First-principles data

## 4-atom Mn cluster adsorbed on Si(111) whose top Si atoms each carry one CH$_{3}$, lowest-lying isomer found, unreacted with the support
rev-vdW-DF2 results
remark: the same calculation in r2SCAN+rVV10 missed its lab check; includes a change of depth between the clusters; rests on an intact structure that is metastable against reacting with the surface; the program warned about an electronic state; its magnetic state differs between methods
fragmentation energy into adsorbed clusters of 2 and 2 atoms: -1.86 eV

## Cu_4/θ-TaN(0001) with 1 ML NH occupying the next N sites, lowest-lying isomer found, unreacted with the support
r2SCAN+rVV10 results
remark: this method missed its lab check; rests on an intact structure that is metastable against reacting with the surface; the program warned about an electronic state; the slab's magnetism may be an artefact; an idealized termination
fragmentation energy into adsorbed clusters of 2 and 2 atoms: 1.50 eV